Ta2NbMo2S10 (P1) was studied in HSE06+D3(BJ), where its DOS within ~0.4 eV of EF equals 0.252 states/eV per atom.
Within r2SCAN, a neutral N interstitial in LaY3Te4 (Cmmm) (48-atom cell) is found to have a DOS within ~0.4 eV of EF of 0.569 states/eV per atom.
Within HSE06, V3WRu2 (Cmmm) is found to have a DOS within ~0.4 eV of EF of 0.714 states/eV per atom.
Within PBEsol, a neutral arsenic-on-cobalt antisite defect in LaCoAs2 (P4/nmm) (supercell of 32 atoms) is found to have a DOS within ~0.4 eV of EF of 0.628 states/eV per atom, a DOS spin polarization near EF of 4.24 %, a net μ_spin per cell of 1.94 Bohr magnetons and a largest local spin magnetic moment μ_spin of 0.478 Bohr magnetons.
Within PBEsol, PtAl8 (I4/mmm) is found to have a DOS within ~0.4 eV of EF of 0.392 states/eV per atom.
Within r2SCAN, CaAu3Zn3 (P63/m) (remark: doubtful) is found to have a DOS within ~0.4 eV of EF of 0.245 states/eV per atom.
Within r2SCAN+rVV10, a neutral scandium-on-germanium antisite defect in ScFeGe (P4/nmm) (supercell of 24 atoms) is found to have a DOS within ~0.4 eV of EF of 0.606 states/eV per atom, a DOS spin polarization near EF of -27.06 %, a net μ_spin per cell of 17.46 Bohr magnetons and a largest local spin magnetic moment μ_spin of 2.793 Bohr magnetons.
A neutral iridium-on-aluminum antisite defect (4-fold site) in IrAl6Si2 (P31m) (supercell of 27 atoms) was studied in PBEsol, where its DOS within ~0.4 eV of EF equals 0.305 states/eV per atom.
An isolated sheet of InSbTe2 was studied in WC (remark: doubtful), where its DOS within ~0.4 eV of EF equals 0.305 states/eV per atom.
Pt6Pd2Cu (P-6m2) was studied in WC, where its DOS within ~0.4 eV of EF equals 1.324 states/eV per atom.
Within PBEsol, an aluminum substitutional on iron (next to 2 Co, 4 Fe, 2 Ni and 4 Pt) in Fe6Co3Pt4Ni3 (Cmmm) (1/12 substitution) is found to have a DOS within ~0.4 eV of EF of 0.893 states/eV per atom, a DOS spin polarization near EF of -36.83 %, a net μ_spin per cell of 45.98 Bohr magnetons and a largest local spin magnetic moment μ_spin of 2.800 Bohr magnetons.
Within PBEsol, a neutral missing scandium atom (next to 2 S and 4 Se) in Sc5Se4S (I4/m) (supercell of 30 atoms) (remark: doubtful: the average over energy may be far from the value at the Fermi level itself, and can even change the other way) is found to have a DOS within ~0.4 eV of EF of 0.514 states/eV per atom.
Within PBEsol, a zirconium substitutional on uranium (next to 2 Fe and 12 Si) in U3Fe2Si7 (P2/m) (1/6 substitution) is found to have a DOS within ~0.4 eV of EF of 1.248 states/eV per atom, a DOS spin polarization near EF of 40.85 %, a net μ_spin per cell of 5.45 Bohr magnetons and a largest local spin magnetic moment μ_spin of 1.299 Bohr magnetons.
Within r2SCAN, S substituting for P in Y4AsPSe2 (P2/m) (1 in 4) is found to have a DOS within ~0.4 eV of EF of 0.325 states/eV per atom.
Ti6Pb2O (P-3m1) was studied in TM, where its DOS within ~0.4 eV of EF equals 1.009 states/eV per atom.
Within vdW-DF-C09, Pd3AuP8 (R-3) is found to have a DOS within ~0.4 eV of EF of 0.352 states/eV per atom.